{"compound": "La2PbCl2", "space_group": "P-3m1", "system": "neutral Cl interstitial, 30-atom cell, from the pure elements", "method": "DFT (LDA)", "remark": "doubtful: it includes the strain energy of another functional's geometry", "defect formation energy [eV]": -2.54}